Simulation summary

Ti2V2C3 [I4/mmm, #139] was studied in MS-B86bl (remark: doubtful: it includes the strain energy of another functional's geometry), where its enthalpy of formation equals -0.63 eV atom⁻¹.

YScGe2O7 [C2, #5] was studied in SevenNet-l3i5 (machine-learned potential), where its enthalpy of formation equals -2.58 eV atom⁻¹.

Ba2CoAl [R3m, #160] was studied in DFT (PBEsol), where its enthalpy of formation equals 0.02 eV atom⁻¹.

Within DFT-LDA, ZnCdHg2SeTe3 [Pmm2, #25] is found to have an enthalpy of formation of -0.27 eV atom⁻¹.

ordered GaP0.8As0.2 [I-4, #82] was studied in r2SCAN meta-GGA, where its enthalpy of formation equals -0.51 eV atom⁻¹.

CaCd2Ga2N4 [Cm, #8] was studied in PBEsol+D3, where its enthalpy of formation equals -0.51 eV atom⁻¹.

LiBaTlSb2 [I-4m2, #119] was studied in DFT (PBEsol), where its enthalpy of formation equals -0.59 eV atom⁻¹.

NaAlSe2 [I-42d] was studied in r2SCAN meta-GGA, where its enthalpy of formation equals -1.23 eV atom⁻¹.

Within r2SCAN+D3(BJ), Fr2AgInCl6 [Fm-3m, #225] is found to have an enthalpy of formation of -1.71 eV atom⁻¹.

SrLaCu2P2 [P-3m1, #164] was studied in PET-OMAD-S (machine-learned potential), where its enthalpy of formation equals -0.92 eV atom⁻¹.

Within HSE06 hybrid DFT, FeRhPt4 [Amm2, #38] (remark: doubtful) is found to have an enthalpy of formation of -0.27 eV atom⁻¹.

Within r2SCAN meta-GGA, Na2CaCd2Te4 [C2/m] is found to have an enthalpy of formation of -1.00 eV atom⁻¹.

ordered TiSb0.5P0.5 [P63/mmc, #194] was studied in r2SCAN meta-GGA, where its enthalpy of formation equals -1.02 eV atom⁻¹.

MgTiPd2 [Fm-3m, #225] was studied in SevenNet-0 (machine-learned potential), where its enthalpy of formation equals -0.65 eV atom⁻¹.

Ta4Co3 [P6/mmm, #191] was studied in optB86b-vdW, where its enthalpy of formation equals -0.20 eV atom⁻¹.

Within r2SCAN+D3(BJ), IrSF [P3m1, #156] is found to have an enthalpy of formation of -1.01 eV atom⁻¹.